We ran r2SCAN meta-GGA on Rb2Hf3OF12 [R-3m] and found that its mean onsite force constant of the rubidium atoms is 44 N/m, its mean onsite force constant of the hafnium atoms is 444 N/m, its mean onsite force constant of the oxygen atoms is 292 N/m and its mean onsite force constant of the fluorine atoms is 131 N/m.

We ran r2SCAN meta-GGA on Mg2CoIr5B2 [P4/mbm] and found that its mean onsite force constant of the magnesium atoms is 102 N/m, its mean onsite force constant of the cobalt atoms is 183 N/m, its mean onsite force constant of the iridium atoms is 237 N/m and its mean onsite force constant of the boron atoms is 179 N/m.